Computed values

Crystal; Case; Functional; Remark; Result
V_O near the a-Al₂O₃/bixbyite-In₂O₃(001) interface; 0.0 Å into the bixbyite In2O3 from interface 1, total charge 0, reaction: the O vacancy + H2 → 2 H on its cations; r2SCAN+rVV10; "one path at one site in one model; not checked against measurements"; "barrier for the forward reaction 0.84 eV; reverse reaction barrier 0.95 eV; energy difference between final and initial states, E_f − Ei -0.11 eV"
trivalent Si center back-bonded to two N atoms and one O atom near the Si(001)/Si₄O₅N₂ interface; 4.1 Å into the amorphous Si4O5N2 from interface 1, total charge 0, reaction: Si-H + H2O → Si-OH + H2; HSE06; "one path at one site in one model; an end point may not be fully relaxed; not checked against measurements"; "barrier for the forward reaction 0.07 eV; reverse reaction barrier 1.96 eV; energy difference between final and initial states, E_f − Ei -1.88 eV"
O vacancy in the vicinity of the a-InGaZnO₄/a-SiO₂ interface (model no. 2); 6.4 Å into the amorphous InGaZnO4 from interface 2, total charge +2, reaction: H in the O vacancy + H on a nearby anion → the vacancy + H2; r2SCAN; "one path at one site in one model; an end point may not be fully relaxed; not checked against measurements"; "barrier for the forward reaction 1.19 eV; reverse reaction barrier 0.41 eV; energy difference between final and initial states, E_f − Ei 0.78 eV"
a Ga dangling bond (backed by two As and one O) near the interface of Al2O3 on Ga-terminated GaAs(001); 0.5 Å into the GaAs from interface 2, the lower cation-terminated (001) face of GaAs against Al2O3, total charge 0, reaction: Ga• + H2 → Ga-H + H; RPBE; "one path at one site in one model; the released atom ends up bonded, not free; not checked against measurements"; "barrier for the forward reaction 0.71 eV; reverse reaction barrier 0.31 eV; energy difference between final and initial states, E_f − Ei 0.40 eV"
C dangling bond (backed by three C) near the interface of SiO2 on diamond(111); 0.7 Å into the diamond from interface 1, total charge 0, reaction: C• + H2 → C-H + H; r2SCAN+rVV10; "one path at one site in one model; not checked against measurements"; "barrier for the forward reaction 0.58 eV; reverse reaction barrier 0.46 eV; energy difference between final and initial states, E_f − Ei 0.11 eV"
O vacancy near the interface of SiO₂ on polar 4H-SiC surfaces; 3.1 Å into the amorphous SiO2 from interface 1, the Si face, (0001), of 4H-SiC against SiO2, total charge 0, reaction: Si-Si + H2O → Si-OH + H-Si; RPBE; "one path at one site in one model; a route with other bond changes is lower; more than one step, with one saddle converged; not checked against measurements"; "barrier for the forward reaction 3.15 eV; reverse reaction barrier 3.75 eV"
a regular Si-O bond near the interface of HfO2/SiO2 on Si(001); 1.7 Å into the amorphous SiO2 from interface 1, the upper (001) face of Si against SiO2, total charge 0, reaction: among the atoms of Si-O + H2, a step that breaks Hf-H and H-H and forms O-H and Si-H; RPBE; "one path at one site in one model; a more direct path may be much lower; not checked against measurements"; "barrier for the forward reaction 2.89 eV; reverse reaction barrier 0.90 eV"
Si₀.₇₅Ge₀.₂₅(110)/SiO₂ interface with Si₀.₇₅Ge₀.₂₅ pseudomorphically strained to Si; Si dangling bond (backed by three Si, a centre of the Pb family) near the interface, 0.7 Å into the Si0.75Ge0.25 from interface 2, total charge 0, reaction: Si• + H2 → Si-H + H; HISS; "one path at one site in one model; the released atom ends up bonded, not free; the same calculation in HSE06 missed its lab check"; "barrier for the forward reaction 1.09 eV; reverse reaction barrier 0.56 eV; energy difference between final and initial states, E_f − Ei 0.54 eV"
a Si dangling bond (backed by two Si and one O) near the interface of HfO2 on Si(001); 0.6 Å into the Si from interface 2, the lower (001) face of Si against HfO2, total charge +1, reaction: Si-H + H on an anion → bare Si + H2; r2SCAN; "one path at one site in one model; the reactants have a lower arrangement; the same calculation in HSE06 missed its lab check"; "barrier for the forward reaction 1.50 eV; energy difference between final and initial states, E_f − Ei 1.45 eV"
O₂Si≡Si• centre near the SiO₂/Si(110) interface; 1.4 Å into the amorphous SiO2 from interface 1, total charge 0, reaction: Si-H + H′2 → Si-H′ + HH′; r2SCAN+rVV10; "one path at one site in one model; the same calculation in HSE06 missed its lab check"; "barrier for the forward reaction 1.93 eV; reverse reaction barrier 2.37 eV; energy difference between final and initial states, E_f − Ei -0.44 eV"
an O vacancy near the interface of amorphous HfO2 on amorphous InGaZn4O7; 2.0 Å into the amorphous InGaZn4O7 from interface 2, total charge +2, reaction: H in the O vacancy + H on a nearby anion → the vacancy + H2; r2SCAN; "one path at one site in one model; the H2 is bound to the site; not checked against measurements"; "barrier for the forward reaction 1.69 eV; reverse reaction barrier 0.72 eV; energy difference between final and initial states, E_f − Ei 0.97 eV"
O-vacancy defect near the interface of an amorphous HfO₂ film on amorphous InGaZnO₄; 1.9 Å into the amorphous HfO2 from interface 1, total charge +2, reaction: H in the O vacancy + H on a nearby anion → the vacancy + H2; HSE06; "one path at one site in one model; the reactants have a lower arrangement; not checked against measurements"; "barrier for the forward reaction 0.55 eV; energy difference between final and initial states, E_f − Ei 0.11 eV"
O-vacancy defect near the interface of an amorphous Al₂O₃ film on amorphous In₃GaZn₂O₈; 2.6 Å into the amorphous In3GaZn2O8 from interface 1, total charge +2, reaction: among the atoms of H in the O vacancy + H on a nearby anion, a step that breaks In-H, Zn-H and O-H and forms In-H and O-H; r2SCAN; "one path at one site in one model; a more direct path may be much lower; not checked against measurements"; "barrier for the forward reaction 1.75 eV; reverse reaction barrier 1.74 eV"
O-vacancy defect near the interface of an amorphous HfO₂ film on amorphous In₃GaZn₂O₈; 5.1 Å into the amorphous HfO2 from interface 1, total charge +1, reaction: H in the O vacancy → the vacancy + H on a nearby anion; HSE06; "one path at one site in one model; may include a change elsewhere in the stack; not checked against measurements"; barrier for the forward reaction 2.64 eV
Si2=N• dangling bond near the Si₃N₄/polar Al₀.₂₅Ga₀.₇₅N interfaces; 3.3 Å into the amorphous Si3N4 from interface 1, the metal face, (0001), of Al0.25Ga0.75N against Si3N4, total charge 0, reaction: N-H + H′2 → N-H′ + HH′; r2SCAN+rVV10; "one path at one site in one model; not checked against measurements"; "barrier for the forward reaction 1.82 eV; reverse reaction barrier 1.82 eV; energy difference between final and initial states, E_f − Ei 0.00 eV"
Si₃N₄/Si(001) interface with a nearby nitrogen vacancy; 0.1 Å into the Si from interface 1, total charge +2, reaction: H in the N vacancy → the vacancy + H on a nearby anion; HSE06; "one path at one site in one model; not checked against measurements"; barrier for the forward reaction 2.40 eV